Simulation summary

Crystal & Symmetry & System & Method & Remark & Result \\
\hline
trigonal Ga3Ge2 & P-3m1, no. 164 & - & DFT-r2SCAN & - & energy of formation 0.0 eV per atom \\
tetragonal Mn4CoSiB2 & I4/mcm, no. 140 & double counting: fixed, kelvin: 600 & r²SCAN+DMFT at 600 K with a fixed double counting, paramagnetic & - & paramagnet's gap by DMFT 0.0 eV; largest instantaneous local moment along one axis by DMFT 2.17 μB \\
rhombohedral Mg3IrO6 & R3, no. 146 & - & DFT-r2SCAN & - & density 5.74 g/cm³; energy above competing phases 24 meV/atom; cohesive energy 5.00 eV/atom \\
Cs4WS5 & P213 & - & DFT-r2SCAN & - & energy of formation -1.2 eV per atom \\
monoclinic Cu3Zn2O5 & P2, no. 3 & - & DFT-r2SCAN & - & energy of formation -1.1 eV per atom \\
Sr3PtN2S2 & Pm & - & DFT-r2SCAN & - & theoretical band gap 0.0 eV \\
triclinic Ra4Bi2O9 & P-1, no. 2 & - & DFT-HSE06 & - & theoretical least direct gap 1.99 eV \\
monoclinic AlCrGeSe5 & Cm, no. 8 & - & r²SCAN+rVV10 & - & net moment 0.0 μB per atom \\
monoclinic Mo3O5(OH) & P21/c, no. 14 & - & DFT-r2SCAN & - & bulk modulus 186 GPa \\
1T-SiTe2 & P-3m1 & - & r²SCAN+D4 & - & energy of formation 0.0 eV per atom \\
triclinic Ni2ZrO4 & P1, no. 1 & - & r²SCAN+U & - & energy of formation -2.3 eV per atom \\
orthorhombic YInTiO5 & Pbam, no. 55 & - & DFT-r2SCAN & - & density 5.56 g/cm³; energy above competing phases 114 meV/atom; cohesive energy 6.15 eV/atom \\
triclinic Au3IrOF4 & P1, no. 1 & - & r²SCAN+rVV10 & the magnetic order is undecided & net moment 0.0 μB per atom \\
monoclinic CoMnO2(BO3) & P21/c, no. 14 & - & r²SCAN+U & - & energy of formation -1.8 eV per atom \\
orthorhombic MnInO(AsO4) & Pnma, no. 62 & - & r²SCAN+U+rVV10 & - & energy of formation -1.8 eV per atom \\
monoclinic Sr3IrO5 & C2/c, no. 15 & - & DFT-HSE06 & - & energy of formation -2.2 eV per atom \\
Mn4Ir2Ga2C & P4/mmm & - & DFT-r2SCAN & - & energy of formation -0.3 eV per atom \\
triclinic Cu2TaO4 & P-1, no. 2 & - & r²SCAN+rVV10 & - & energy of formation -1.8 eV per atom \\
monoclinic Cu3Mo2O10 & P21/c, no. 14 & - & r²SCAN+U & - & shear modulus 25 GPa; Young's modulus 62 GPa \\
trigonal FeAl3N4 & P3m1, no. 156 & - & r²SCAN, by a search for non-collinear orders & - & net moment with spins free to turn 0.00 μB per formula unit \\
tetragonal RbPbCl3 & I4mm, no. 107 & - & r²SCAN+rVV10 & - & theoretical band gap 3.5 eV \\
tetragonal Ba3HfO5 & P4/mmm, no. 123 & - & DFT-r2SCAN & - & volume 18 Å³ per atom \\
monoclinic LiGaSiSe4 & Pc, no. 7 & - & HSEsol & - & theoretical least direct gap 3.44 eV; theoretical band gap with spin-orbit coupling 3.23 eV; density 4.18 g/cm³; energy above competing phases 20 meV/atom \\
AgMg2(PO4)2 & I4cm & - & DFT-HSE06 & - & theoretical band gap 2.3 eV \\